First-principles data

thermal ALD of Rh on Rh(111) using Rh(acac)(CO)2 and Al(CH3)3 (doses: 10 Pa for 2 s then 100 Pa for 10 s, with 5 s purges, acac: acetylacetonate) was studied in a mean-field microkinetic model on RPBE//rev-vdW-DF2 (worse than guessing on published processes) (remark: this model missed its lab check; the model has no sink for the precursor's carbon, so any that stays limits growth; saturation is unsure, as dense layers rebuild the surface; no growth of Rh, with solid RhAl favoured; that may be false, as this functional puts deposition too far uphill; the co-reactant alone keeps depositing its own metal), where its net Rh loading per cycle at T = 400 °C equals 0.00 atoms/nm².